Simulation summary

Compound & Symmetry & System & Theory & Remark & γ$_{surf}$ [J/m2] & experiment \\
\hline
TiMo7 & P4/mmm & (113) surface & r2SCAN & - & 3.19 & - \\
fcc indium metal & - & (100) facet & r2SCAN+rVV10 & - & 0.54 & In (I4/mmm): mean surface energy 0.63 J/m² (generally measured just below melting point) \\
chalcopyrite MgSiSb$_2$ & - & (101) facet & r2SCAN+rVV10 & - & 0.71 & - \\
Mn2Fe3Al4 & C2/m & (13-2) surface & r2SCAN & - & 1.76 & - \\
titanium vanadium silicide (Ti$_3$V$_2$Si$_3$) & P6$_3$/mcm, no. 193 & (10$\bar{1}$1) facet & r2SCAN & - & 2.53 & - \\
triclinic magnesium pyrovanadate & - & (010) facet & r2SCAN & - & 0.70 & - \\
manganese iron oxide (MnFe$_3$O$_5$) & Cmcm, no. 63 & (025) facet & r2SCAN+U+rVV10 & may be polar & 1.40 & - \\
intermetallic La$_4$Bi$_3$ & I$\bar{4}$3d, no. 220 & (332) facet & r2SCAN+rVV10 & - & 0.98 & - \\